{"formula": "CaMoO4 (001) on Bi2Te3 (0001)", "xc": "r2SCAN+rVV10", "interfacial work of separation [J m-2]": 0.269, "shortest nearest-neighbor distance across the interface [Å]": 3.15, "interfacial dipole energy [eV]": 0.272}
{"formula": "In0.25Ga0.75As0.1875Sb0.8125/Al0.6875In0.3125Sb heterojunction (substrate: GaSb(001))", "xc": "HSE06 with spin–orbit coupling", "CBM of the second layer relative to the first layer [eV]": 0.752, "VBM of the first layer relative to the second layer [eV]": 0.133, "calculated Eg(first layer) [eV]": 0.335, "calculated Eg(second layer) [eV]": 1.22}
{"formula": "trigonal Ta4C2N", "sg": "#164", "xc": "r2SCAN+rVV10", "atomic volume [Å^3/atom]": 12.0}
{"formula": "β-In0.25Ga1.75O3/β-Al0.75Ga1.25O3 on β-Ga2O3(010)", "xc": "a dielectric-dependent hybrid with spin–orbit coupling", "remark": "this method failed a lab check: barrier for holes", "VBM of the first layer relative to the second layer [eV]": -0.0742}
{"formula": "Y2BiO2 (001) on ZnO (11-20)", "xc": "r2SCAN+rVV10", "shortest nearest-neighbor distance across the interface [Å]": 2.26, "interfacial dipole energy [eV]": -0.494}
{"formula": "Cmcm TiSi2(010) on P43212 ZnP2(001)", "xc": "r2SCAN+rVV10", "remark": "this method failed a lab check: work of separation", "interfacial work of separation [J m-2]": 1.66}
{"formula": "tetragonal MgPd11P2(203) surface", "sg": "#123", "xc": "DFT-r2SCAN", "γ_surf [J m-2]": 1.57}
{"formula": "LiCl (100) on CaGeN2 (100)", "xc": "r2SCAN+rVV10", "interfacial work of separation [J m-2]": 0.891, "shortest nearest-neighbor distance across the interface [Å]": 1.90, "interfacial dipole energy [eV]": -0.811}
{"formula": "HfSe2 on MoTe2", "xc": "r2SCAN+rVV10 with HSE06 band edges", "remark": "this method failed a lab check: barrier for holes", "VBM of the bottom layer relative to the top layer [eV]": 0.716}
{"formula": "Al (001) bonded to MgAl2O4 (001)", "xc": "r2SCAN+rVV10", "remark": "this method failed a lab check: a work of adhesion's change between two substrates", "interfacial work of separation [J m-2]": 0.590, "metal–substrate work of adhesion Wa (not exceeding 2σ_metal) [J m-2]": 0.589, "Young's contact angle [°]": 121}
{"formula": "film of AlAs (110) on monoclinic Al2O3 (100), coincidence cell 2", "xc": "r2SCAN+rVV10 with HSE06 band edges", "VBM of the film relative to the substrate [eV]": 3.37, "CBM of the film relative to the substrate [eV]": -1.29}
{"formula": "film of SrTiO3 (110) on CdTe (110)", "xc": "r2SCAN+rVV10 with HSE06 band edges", "VBM of the film relative to the substrate [eV]": -2.30, "CBM of the film relative to the substrate [eV]": -0.259}
{"formula": "Ag (100) on LaOBr (001)", "xc": "r2SCAN+rVV10", "shortest nearest-neighbor distance across the interface [Å]": 3.17, "interfacial dipole energy [eV]": 0.662}
{"formula": "AlInP2 (112) [zincblende (110)] on Lu2O3 (110)", "xc": "r2SCAN+rVV10", "interfacial work of separation [J m-2]": 0.934, "shortest nearest-neighbor distance across the interface [Å]": 1.78, "interfacial dipole energy [eV]": 1.67}
{"formula": "Au (001) bonded to Sr-ended SrZrO3 (101)", "xc": "r2SCAN+rVV10", "remark": "this method failed a lab check: a work of adhesion's change between two substrates", "interfacial work of separation [J m-2]": 0.910, "metal–substrate work of adhesion Wa (not exceeding 2σ_metal) [J m-2]": 0.906, "Young's contact angle [°]": 110}
{"formula": "orthorhombic Zn3SiO4(O2)", "sg": "#20", "xc": "DFT-r2SCAN", "incompressibility [GPa]": 110}
{"formula": "TiS3 monolayer/TaS2", "xc": "r2SCAN+rVV10 with HSE06 band edges", "remark": "this method failed a lab check: a barrier's change between two contacts, against spectra", "n-SBH [eV]": 0.927, "p-SBH [eV]": 0.189}
{"formula": "Ti3AlN (110) on BaGeF6 (01-12)", "xc": "r2SCAN+rVV10", "shortest nearest-neighbor distance across the interface [Å]": 1.91, "interfacial dipole energy [eV]": 0.461}
{"formula": "Ge0.84375Si0.15625/Si heterojunction (substrate: Si0.25Ge0.75(001))", "xc": "HSE06 with spin–orbit coupling", "CBM of the second layer relative to the first layer [eV]": -0.762, "VBM of the first layer relative to the second layer [eV]": 0.490, "calculated Eg(first layer) [eV]": 0.899, "calculated Eg(second layer) [eV]": 0.627}
{"formula": "V3Sn (100)/AlN (10-10)", "xc": "r2SCAN+rVV10 with HSE06 band edges", "remark": "this method failed a lab check: a barrier's change between two metals on one substrate", "n-SBH [eV]": 2.13, "p-SBH [eV]": 3.52}
{"formula": "tetragonal YHf8Al3", "sg": "#123", "case": "partner: MgO(001)", "xc": "DFT-r2SCAN", "work of adhesion to the (001) face of MgO calculated with the r²SCAN meta-GGA [J m-2]": 1.86}
{"formula": "trigonal Si3N4 (10-10) on CuGaS2 (101)", "xc": "r2SCAN+rVV10", "interfacial work of separation [J m-2]": 1.11, "shortest nearest-neighbor distance across the interface [Å]": 1.91, "interfacial dipole energy [eV]": 0.00361}
{"formula": "Pm-3m KMgF3(100) on Pa-3 SrN2O6(100)", "xc": "r2SCAN+rVV10 with HSE06 band edges", "VBM of the film relative to the substrate [eV]": -1.13, "CBM of the film relative to the substrate [eV]": 2.88}
{"formula": "W8Ge", "sg": "R-3", "xc": "DFT-r2SCAN", "incompressibility [GPa]": 298}